Calculated properties

crystal & space group & system & method & maximum local spin moment [μB] \\
\hline
CuCr2Te4 & I41/amd & Fe substituting for Cu, 1 in 4 & r²SCAN & 3.273 \\
CoNiCu3Al5 & P4mm & (110) surface, 6.2 Å film & r²SCAN & 1.298 \\
ordered CrHf$_{0.5}$Zr$_{0.5}$N$_{2}$ & R3m & - & HSE06 & 2.524 \\
TiCrAgS$_{4}$ & I2$_{1}$2$_{1}$2$_{1}$ & - & r²SCAN & 2.891 \\